third transition state in the aqueous cleavage of the Si-Sb bond of SiF3-SbH2 (a cluster model of antimony-doped silicon) by HF, 3 further explicit waters, etchant at 1 mol/L, associative path; at this point: Si-Sb breaks and 2 H transfers by ωB97M-V/SMD//B3LYP-D4 => Si-Sb Wiberg bond order (bond to the leaving group) 0.65, intrinsic atomic orbital charge on the central Si 1.80 e, intrinsic atomic orbital charge on the leaving Sb 0.23 e